* amorphous SiO2 with 4.1 OH per nm², reaction O-H* + Ru(acac)2(CO)2 → O-Ru(acac)(CO)2* + Hacac (Ru(acac)2(CO)2 = bis(acetylacetonato)dicarbonylruthenium) at a full inhibitor layer of bis(dimethylamino)dimethylsilane (bound by SiMe2(NMe2)2 + H* → SiC4H12N* + C2H7N; 2.1 per nm²), 1.45 nm² cell, gas at 10 Pa: transition-state theory on optB88-vdW//r2SCAN+rVV10 (remark: not checked against measurements; from a constrained structure, not a true saddle; one patch of a glass that a learned potential made; the slab has a lower form; the top may be a constrained point on the way into the layer; with estimated vibrations) Arrhenius activation energy Ea with the adsorbed state as initial state, T = 250 °C 1.92 eV, log10(k/s⁻¹) from the adsorbed state at 250 °C -7.8, log kb (base 10, backward reaction, s⁻¹) at 250 °C 6.1, log10 of the reaction probability per surface collision at 250 °C -17.0
* TiN(111), with a full layer of NH in the places of the next N, (cyclopentadienyl)tris(dimethylamido)hafnium adsorbed, 0.93 nm² cell: transition-state theory on optB88-vdW//r2SCAN+rVV10 (remark: not checked against measurements) Arrhenius activation energy of molecular desorption at 250 °C 1.00 eV, decadic logarithm of the molecular desorption rate constant in s⁻¹ at 150 °C 7.3, decadic logarithm of the molecular desorption rate constant in s⁻¹ at 250 °C 9.6, decadic logarithm of the molecular desorption rate constant in s⁻¹ at 350 °C 11.1, decadic logarithm of the molecular desorption rate constant in s⁻¹ at 450 °C 12.2
* amorphous HfO2 with 6.7 OH per nm², reaction O-H* + Hf(NMe2)4 → O-Hf(NMe2)3* + HNMe2 (Hf(NMe2)4 = tetrakis(dimethylamido)hafnium) at a full inhibitor layer of 1,2-ethanedithiol (bound by ethanedithiol + OH* → C2H5S2* + H2O; 3.3 per nm²), 1.19 nm² cell, gas at 10 Pa: transition-state theory on ωB97M-V//r2SCAN+rVV10 (remark: not checked against measurements; a surface atom is drawn up, over an unknown barrier; from a constrained structure, not a true saddle; one patch of a glass that a learned potential made; with estimated vibrations) lg(r_net / s⁻¹) per site, competing pathways excluded, T = 150 °C -14.0, lg(r_net / s⁻¹) per site, competing pathways excluded, T = 250 °C -12.4, lg(r_net / s⁻¹) per site, competing pathways excluded, T = 350 °C -11.2
* bare W(110) slab, reaction C4H11OSi* → CH3* + C3H8OSi* at a full inhibitor layer of methoxytrimethylsilane (bound by SiMe3(OMe) → SiC4H11O* + ½ H2; 2.7 per nm²), simulation cell cross-section 1.48 nm²: transition-state theory on r2SCAN+rVV10 (remark: this method missed its lab check on layers' densities and losses; other bonds change too; some of the layer's molecules broke further as it was packed; the products may lie far above their lowest places; with estimated vibrations) log kb (base 10, backward reaction, s⁻¹) at 250 °C -14.4
* Si0.5Ge0.5(100) with Si–Ge dimers each carrying OH on the Si and H on the Ge, the OH alternating sides along the row, reaction Ge-H* + Ru(EtCp)2 → Ge-Ru(EtCp)* + EtCpH (Ru(EtCp)2 = bis(ethylcyclopentadienyl)ruthenium) at a full inhibitor layer of (dimethylamino)trimethylsilane (bound by SiMe3(NMe2) + H* → SiC3H9* + C2H7N; 3.3 per nm²), less one molecule per cell,, cell footprint 1.22 nm², gas pressure set to 10 Pa: transition-state theory on r2SCAN+rVV10 (remark: not checked against measurements; a higher saddle may lie on the way; from a constrained structure, not a true saddle; one random arrangement of the alloy; with estimated vibrations) base-10 logarithm of the Arrhenius A factor for reaction from the adsorbed precursor state in s⁻¹ at 250 °C 13.5, log10(k/s⁻¹) from the adsorbed state at 250 °C -22.4
* bare Cu(111) slab, reaction Ru(tmm)(CO)3 → Ru(tmm)(CO)2* + CO* (Ru(tmm)(CO)3 = tricarbonyl(trimethylenemethane)ruthenium) at a full inhibitor layer of imidazole (bound by imidazole → C3H3N2* + ½ H2; 6.1 per nm²), cell footprint 1.48 nm², gas pressure set to 10 Pa: transition-state theory on optB88-vdW//r2SCAN+rVV10 (remark: not checked against measurements; a higher saddle may lie on the way; a product has no bond to the surface, and might desorb; a surface atom is drawn up, over an unknown barrier; from a constrained structure, not a true saddle; the product can fall back, so it assumes a further step that takes 1 s; with estimated vibrations) lg(r_net / s⁻¹) per site, competing pathways excluded, T = 150 °C -25.6, lg(r_net / s⁻¹) per site, competing pathways excluded, T = 250 °C -23.2, lg(r_net / s⁻¹) per site, competing pathways excluded, T = 350 °C -21.6
* bare Ru(0001), reaction CoCp2 → C10H9Co* + H* (by C-H scission; CoCp2 = bis(cyclopentadienyl)cobalt) at a full inhibitor layer of acetic acid (bound by AcOH → C2H3O2* + ½ H2; 7.6 per nm²), less one molecule per cell,, 1.57 nm² cell: rev-vdW-DF2//r2SCAN+rVV10 (remark: not checked against measurements) apparent barrier (transition state vs. separated reactants) 1.86 eV, activation barrier from the adsorbed state 2.20 eV, increase in TS energy caused by the inhibitor, relative to the uninhibited surface, each at its best site 3.29 eV, ΔE_rxn (separated reactants → adsorbed products) 1.73 eV
* wurtzite-type CoO(0001) surface with a bridging OH coverage of 5.7 nm⁻² (model of the native oxide of Co), reaction C4H9S* + H2O → BuSH + OH* at a full inhibitor layer of butanethiol (bound by BuSH + OH* → C4H9S* + H2O; 5.7 per nm²), cell footprint 1.40 nm², gas pressure set to 10 Pa: transition-state theory on optB88-vdW//r2SCAN+rVV10 (remark: r2SCAN+rVV10 missed its lab check on layers' densities and losses; may be too slow, as its settled product isn't used; this method nearly closes the oxide's gap) log kb (base 10, backward reaction, s⁻¹) at 250 °C 11.2, kB T² d ln k_des/dT for the gaseous product at 250 °C 1.30 eV, log10(k_des/s⁻¹) of the gaseous product at 250 °C 6.2, log10 of the reaction probability per surface collision at 250 °C -11.8
* a-Al2O3 slab with 7.2 surface OH per nm², reaction ZnEt2 → ZnEt* + Et* (ZnEt2 = diethylzinc), cell footprint 1.11 nm², gas pressure set to 10 Pa: transition-state theory on optB88-vdW//r2SCAN+rVV10 (remark: r2SCAN+rVV10 missed its lab check on sticking probabilities; an approximate top, which may be no true saddle; one patch of a glass that a learned potential made; other bonds change too; the slab has a lower form; with estimated vibrations) log10(k/s⁻¹) from the adsorbed state at 250 °C 0.6
* bare cubic TaN(100), distorted, reaction MoO2Cl2 → MoOCl2* + O* at a full inhibitor layer of pyridine (bound by pyridine → C5H4N* + ½ H2; 5.2 per nm²), cell footprint 1.54 nm², gas pressure set to 10 Pa: transition-state theory on r2SCAN+rVV10 (remark: not checked against measurements; the ideal slab's distortion is peculiar to this cell; the reference layer relaxed to a lower form; with estimated vibrations) log kb (base 10, backward reaction, s⁻¹) at 400 °C 0.2
* amorphous WO3 with 4.1 OH per nm² (a model of tungsten's native oxide), carrying the product of MoO2(acac)2 → MoO2(acac)* + acac*, reaction MoO2(acac)* + H2 → MoHO2* + Hacac, cell footprint 1.46 nm², gas pressure set to 10 Pa: transition-state theory on rev-vdW-DF2//r2SCAN+rVV10 (remark: not checked against measurements; a structure isn't fully relaxed; one patch of a glass that a learned potential made; the precursor's own reaction is doubtful) lg(r_net / s⁻¹) per site, competing pathways excluded, T = 150 °C -10.3, lg(r_net / s⁻¹) per site, competing pathways excluded, T = 250 °C -7.8, lg(r_net / s⁻¹) per site, competing pathways excluded, T = 350 °C -6.2, lg(r_net / s⁻¹) per site, competing pathways excluded, T = 450 °C -5.0
* disordered RuO2 layer on Ru(0001), with 3.8 OH per nm² (a model of ruthenium's native oxide), reaction O-H* + MoO2Br2 → O-MoOBr2(OH)*, 1.57 nm² cell, gas at 10 Pa: transition-state theory on r2SCAN+rVV10 (remark: this method missed its lab check on sticking probabilities; a structure isn't fully relaxed; includes a change of the surface's moments; one patch of a glass that a learned potential made; other bonds change too; the adsorbed molecule has a nearly broken bond; the product can fall back, so it assumes a further step that takes 1 s; with estimated vibrations) lg(r_net / s⁻¹) per site, competing pathways excluded, T = 150 °C -13.6, lg(r_net / s⁻¹) per site, competing pathways excluded, T = 250 °C -10.9, lg(r_net / s⁻¹) per site, competing pathways excluded, T = 350 °C -9.1, lg(r_net / s⁻¹) per site, competing pathways excluded, T = 450 °C -7.8